{"compound": "perovskite BaTiO3 with 4 K for Ba and 4 Nb for Ti in 8 formula units", "system": "one quasi-random cell, stress-free", "method": "HSE06 on r2SCAN+rVV10 geometries", "remark": "not checked against measurements", "energy relative to 0.5 perovskite BaTiO3 + 0.5 perovskite KNbO3 [meV per formula unit]": 52.4}